| Crystal | Case | Method | Remark | Zinc partial atomic charge (IAO scheme, ground state) [e] |
|---|---|---|---|---|
| a-Al2O3-coated a-InGaZn4O7 | Zn atom (bonded to 3 O at 1.91 to 1.97 Å and 1 F at 2.07 Å; bonded to the added F; 1.5 Å into the amorphous InGaZn4O7 from the interface) at an O vacancy with added F (charge +1; 0.3 Å into the amorphous Al2O3 from the interface) in a stack | hybrid DFT (HSE06) | one small model of the interface | 1.50 |